Simulation summary

Al$_{2}$CCdSi in No. 156, under 3 GPa pressure by DFT (r2SCAN) → volume 16.9 Å³ per atom
BiFe$_{2}$LaO$_{6}$ in No. 146 by CHGNet 0.3.0 (machine-learned potential) (remark: without LO-TO splitting) → top optical phonon 534 cm⁻¹
InN$_{3}$Sc$_{2}$ in No. 71 by DFT-PBE → mean electron mass 0.42 electron masses
TiO2 in P63/mmc by DFT-PBEsol → mean electron mass 0.99 electron masses [experiment: TiO2 (anatase, I41/amd): electron mass 1 m_e (single crystal)]
ZnAg7 in Pmm2 by DFT-PBEsol → density of states within about 0.2 eV of the Fermi level 0.264 states/eV per atom
CdS$_{2}$SeTeZn$_{3}$ in No. 8, +1.5% biaxial strain parallel to (001) by DFT-PBEsol → computed smallest direct gap 0.412 eV
Fe5CoNi2B8 in Pm by WC → net moment 0.23 μB per atom
double perovskite Ba$_{2}$MoO$_{6}$Zn by HSEsol → computed band gap 3.51 eV